{"formula": "ordered Mo0.5W0.5N2", "sg": "P-6m2", "case": "1 + 1 superlattice", "xc": "PET-OMAD-S (machine-learned potential)", "volume [Å^3/atom]": 9}
{"formula": "Li2MnBr2Cl2", "sg": "Cmmm", "case": "1 + 1 superlattice", "xc": "SevenNet-l3i5 (machine-learned potential)", "volume [Å^3/atom]": 23}